Calculations on ZnAl10O16 (space group R3m) (T/K = 300) with r2SCAN yield a lattice thermal conductivity (a) of 22 W/(m K), a lattice thermal conductivity (b) of 22 W/(m K) and a lattice thermal conductivity (c) of 22 W/(m K).

With r2SCAN, we obtain for Cu2InBSe4 (space group I-4) (remark: signs depend on the cell's orientation) a second-harmonic coefficient (d31) of -83.0 pm/V and a second-harmonic coefficient (d14) of -16.0 pm/V.

With r2SCAN+rVV10, we obtain for Cs7Cd3Br13 (space group I4/mcm) a formation energy of -1.68 eV per atom.

Calculations on tetratin triphosphide (Sn4P3) (space group R-3m) with r2SCAN yield an electron phonon coupling lambda of 0.44, a three lowest branches share of lambda of 13 %, a superconducting temperature of 0.54 K, a superconducting temperature anisotropic of 0.63 K, a superconducting temperature by McMillan's formula of 0.67 K and a superconducting temperature by Allen and Dynes formula of 0.68 K.

With r2SCAN+U, we obtain for NiMnO2(OH) (space group Cmc2_1) (T/K = 300) a frequency below which heat is carried in 100 nm grains (50%) of 136 cm-1 and a frequency below which heat is carried in 100 nm grains (90%) of 287 cm-1.

Calculations on Sr4ZrN4 (space group P-1) with r2SCAN yield a strongest infrared line of 466 cm-1, a strongest infrared line's intensity of 1833 km/mol, a total infrared intensity of 9005 km/mol and a highest polar longitudinal frequency of 666 cm-1.

Calculations on NaBa3TaO6 (space group R-3c) (T/K = 300) with r2SCAN yield a lattice thermal conductivity within one 100 nm grain (a) of 2.4 W/(m K), a lattice thermal conductivity within one 100 nm grain (b) of 2.4 W/(m K) and a lattice thermal conductivity within one 100 nm grain (c) of 2.6 W/(m K).

With r2SCAN, we obtain for NiZr2S4 (space group Cm) (T/K = 600) a frequency below which heat is carried (50%) of 52 cm-1 and a frequency below which heat is carried (90%) of 109 cm-1.

Calculations on Na2Sb2(C2O4)F6 (space group C2/c) with r2SCAN yield a rms displacement along one axis at 0 K (Na) of 0.068 Å, a rms displacement along one axis at 0 K (Sb) of 0.041 Å, a rms displacement along one axis at 0 K (C) of 0.061 Å, a rms displacement along one axis at 0 K (O) of 0.073 Å and a rms displacement along one axis at 0 K (F) of 0.073 Å.

With r2SCAN and HSE06, we obtain for LiCu2O2 (space group Pnma) a highest polar longitudinal frequency of 654 cm-1.

With r2SCAN+U, we obtain for K2UCl6 (space group P-1) a mean on site force constant (K) of 25 N/m, a mean on site force constant (U) of 251 N/m and a mean on site force constant (Cl) of 56 N/m.

With r2SCAN, we obtain for Lu15ScO24 (space group C2) a powder d of 0.18 pm/V, a largest d with pump and harmonic polarised alike of 0.29 pm/V and a Miller ratio of 0.007 pm/V.